Simulation summary

Ag₃Rb₂CsAs₂ in R-3m, -4.5% biaxial (0001) strain at constant perpendicular cell length
functional: TASK
average electron effective mass: 0.30 m0

SnGa₂MgO₆ in R3
functional: DFT (LDA)
average electron effective mass: 0.24 m0

Mg₆Cd₂S₅Te₃ in P3m1, under biaxial strain of +1% in the (0001) plane
functional: DFT (PBEsol)
average electron effective mass: 0.22 m0

CsBrF₂ in R-3m
functional: DFT (PBEsol)
average electron effective mass: 1.17 m0